Computed values

ωB97X-D3(BJ) predicts that the post-reaction complex of the ligand exchange Mo(CH3)3F3 + Al(CH3)3 → Mo(CH3)4F2 + Al(CH3)2F in the gas phase (singlet) has an Al–F separation for the bond created by the reaction of 1.80 Å and a bond order (Mayer) of the Al–F bond formed on going from reactants to products of 0.59.
ωB97X-D3(BJ) gives the reactant complex of the gas-phase ligand exchange AlH2F + BH3 → AlH3 + BH2F (singlet) an Al–F distance (bond broken in the reaction) of 1.65 Å, a Mayer bond order (MBO) of the Al–F bond cleaved during the reaction of 1.11, a B–H distance (bond broken in the reaction) of 1.28 Å, a Mayer bond order (MBO) of the B–H bond cleaved during the reaction of 0.53, an Al–H separation for the bond created by the reaction of 1.75 Å and a bond order (Mayer) of the Al–H bond formed on going from reactants to products of 0.42.